Calculated properties

compound	theory	remark	result
P6/mmm NdGa2(10-12) on Fm-3m HoS(100)	r2SCAN+rVV10	-	work of separation 1.30 J/m^2; minimum distance across the interface d$_{min}$ 2.63 Å; CPD 1.87 eV
Ag$_{2}$SO$_{4}$(011)/CoCr$_{2}$O$_{4}$(110)	r2SCAN+rVV10	-	work of separation 1.55 J/m^2; minimum distance across the interface d$_{min}$ 2.03 Å; interface dipole barrier -0.458 eV
Pbcn W2C(101) on Pnma SrV2O6(100)	r2SCAN+rVV10	this method failed a lab check: work of separation	work of separation 1.97 J/m^2
SrY$_{2}$O$_{4}$(001)/Ge$_{3}$N$_{4}$(10$\bar{1}$0)	r2SCAN+rVV10	-	work of separation 1.64 J/m^2; minimum distance across the interface d$_{min}$ 1.77 Å; interface dipole barrier -1.19 eV
TiAl(101)/RuB$_{2}$(001), coincidence cell 3	r2SCAN+rVV10	-	work of separation 4.73 J/m^2; minimum distance across the interface d$_{min}$ 2.36 Å; CPD 0.821 eV
BeTe(110)/SrHfO$_{3}$(001)	r2SCAN+rVV10	-	work of separation 1.70 J/m^2; minimum distance across the interface d$_{min}$ 1.49 Å; interface dipole barrier 1.66 eV
Cmmm BiTi8O7(010) on Fm-3m TiN(100)	r2SCAN+rVV10	-	work of separation 1.70 J/m^2; minimum distance across the interface d$_{min}$ 2.13 Å; CPD 0.245 eV
Ti$_{6}$Ge$_{5}$(110)/CoPt(101)	r2SCAN+rVV10	-	work of separation 4.13 J/m^2; minimum distance across the interface d$_{min}$ 2.43 Å; CPD -0.490 eV
V$_{2}$AlC(0001)/Ru(0001), coincidence cell 2	r2SCAN+rVV10	-	work of separation 6.10 J/m^2; minimum distance across the interface d$_{min}$ 2.31 Å; CPD -0.131 eV
SrHg(110)/cubic TaN(100), coincidence cell 2	r2SCAN+rVV10	-	work of separation 1.37 J/m^2; minimum distance across the interface d$_{min}$ 2.61 Å; CPD -0.108 eV
LaPd$_{3}$(100)/Ag$_{2}$SiS$_{3}$(001)	r2SCAN+rVV10	this method failed a lab check: work of separation	work of separation 1.60 J/m^2
PdGe(011)/MoN(10$\bar{1}$1)	r2SCAN+rVV10	-	work of separation 2.40 J/m^2; minimum distance across the interface d$_{min}$ 1.88 Å; CPD 0.813 eV
Si$_{3}$Ge(112) [diamond structure (110)]/Cu$_{3}$TaSe$_{4}$(110)	r2SCAN+rVV10	-	work of separation 1.02 J/m^2; minimum distance across the interface d$_{min}$ 2.29 Å; interface dipole barrier 0.880 eV
Gd$_{2}$BiO$_{2}$(101)/AlGaN$_{2}$(100) [wurtzite (11-20)]	r2SCAN+rVV10	this method failed a lab check: work of separation	work of separation 1.79 J/m^2
YSi(010)/ScPd$_{3}$(110)	r2SCAN+rVV10	-	work of separation 3.59 J/m^2; minimum distance across the interface d$_{min}$ 2.41 Å; CPD -2.08 eV
Zr(10$\bar{1}$1)/TiC(100)	r2SCAN+rVV10	-	work of separation 3.73 J/m^2; minimum distance across the interface d$_{min}$ 2.25 Å; CPD -0.719 eV